First-principles data

Task: estimate the r2SCAN+rVV10//rev-vdW-DF2 result for an adsorbed I atom on the mixed Al–Rh termination of RhAl(110) in the presence of preadsorbed Cl (6.9 atoms nm⁻²) (1.01 nm² cell) (remark: the same calculation in rev-vdW-DF2 missed its lab check on clean surfaces).
Answer: ΔE$_{ads}$ (negative for stable adsorption) -2.39 eV and shift in adsorption energy vs. the clean surface (positive if weaker) 0.88 eV

Task: estimate the LAK on r2SCAN geometries result for an O atom (bonded to 1 In, 1 Ga and 1 Zn at 1.85 to 2.17 Å) in amorphous In-Ga-Zn-O (In:Ga:Zn = 3:2:1) (defect-free, quenched sample 6) (remark: such values missed their lab check; a learned potential made the glass).
Answer: ¹⁷O quadrupole coupling constant (C_Q) 4.58 MHz

Task: estimate the r²SCAN result for F-43m InSb containing 9.0×10²⁰ cm⁻³ of C_Sb defects (6.25% of Sb sites) (periodic array of neutral dopants, at the undoped r2SCAN+rVV10 lattice, no spin-orbit coupling) (remark: not checked against measurements).
Answer: distance of E$_{F}$ below the VB edge (undoped host, equal number of holes, jellium countercharge) 0.305 eV

Q: What does rev-vdW-DF2 give for the band of the Hf-O stretch of O bonded to Hf and three La (mixed with the La-O stretch of O bonded to Hf and three La; Hf-O stretch of O bonded to Hf and two La; one mode per cell) at the reacting site after the step HfCl4 → HfCl3* + Cl* on bare hexagonal-structure La$_{2}$O$_{3}$(0001) slab (1.2 nm² cell) (remark: such values missed their lab check in r2SCAN+rVV10; other bonds also changed, which the equation doesn't show; the product may have lower forms)?
A: The wave number (harmonic) is 556 cm-1.